SiO2 (amorphous, surface OH: 4.1 nm⁻²), band of the twist of CH2 bonded to C and N (mixed with the rock of CH3 bonded to C; 3 modes per cell) at the reacting site before the step O-H* + O-Hf(NEtMe)3* → (O)2Hf(NEtMe)2* + HNEtMe (earlier: Hf(NEtMe)4 binds at O-H and loses NEtMe as HNEtMe), A_cell = 1.5 nm² / r2SCAN+rVV10 (remark: not checked against measurements; one small patch, and a learned potential made the glass) / per-cell infrared absorption intensity for light polarized normal to the surface 0.7 km/mol
a-InGaZnO4 (cooling rate 3 K/ps), Ga atom (bonded to 4 O at 1.80 to 1.94 Å), no defects, quench #2 / r2SCAN with semicore states (remark: such values missed their lab check; a learned potential made the glass) / ⁷¹Ga quadrupole coupling constant (C_Q) 20.5 MHz
Mo(110) surface with a 1/2 ML (2×1) oxygen overlayer in threefold sites, surface O atom (bonded to 3 Mo, and to Al of the adsorbate; 0.2 Å above the adsorbate-free surface's top heavy atom) beside intact adsorbed AlMe2Cl, adsorbate coverage of 0.89 per nm² / RPBE ΔSCF on r2SCAN+rVV10 geometries (remark: its lab check passed, but had no case like this; at best metastable, as a reacted form is lower) / O 1s core-level binding energy (CLBE, Fermi-level reference, aligned to one measured peak) 530.99 eV
Si(100)-(2×1), with one Cl on each dimer atom, etch step (*Si)2(*SiCl)SiCl + Cl2(g) → (*Si)(*SiCl)SiCl2 + *SiCl (Cl2 breaking the Si-Si back bond), 1.18 nm² cell / RPBE//r2SCAN+rVV10 (remark: not checked against measurements) / adsorption energy of the unreacted molecule (negative = exothermic) 0.06 eV / reaction energy with the separated reactants as the zero of energy -0.05 eV
amorphous HfO2 with 6.7 OH per 100 Å² of surface, reaction O-H* + Ru(tmm)(CO)3 → O-Ru(CO)3(tmm·H)* (Ru(tmm)(CO)3 = tricarbonyl(trimethylenemethane)ruthenium) at a full inhibitor layer of 3-hexyne (bound by hexyne + H* → C6H11*; 2.5 per nm²), less one molecule per cell,, 1.19 nm² supercell, gas pressure 10 Pa / transition-state theory on ωB97M-V//r2SCAN+rVV10 (remark: not checked against measurements; from a constrained structure, not a true saddle; one patch of a glass that a learned potential made; the true top may be higher; with estimated vibrations) / Arrhenius activation energy of the surface reaction starting from the adsorbed state at 250 °C 1.57 eV / decadic logarithm of the rate coefficient in s⁻¹ for reaction out of the adsorbed state at 250 °C -3.2 / log10 of the backward rate constant (s⁻¹) at 250 °C 3.3 / log10 of the forward rate per site in s⁻¹ at 250 °C, ignoring the reverse reaction -9.1
an adlayer of atomic I on Ru(0001), 1.02 nm² cell / rev-vdW-DF2 / mean formation energy per adsorbate at 6.9 per nm², against I2(g) -2.20 eV / mean formation energy per adsorbate at 7.9 per nm², against I2(g) -1.88 eV / mean formation energy per adsorbate at 8.8 per nm², against I2(g) -1.64 eV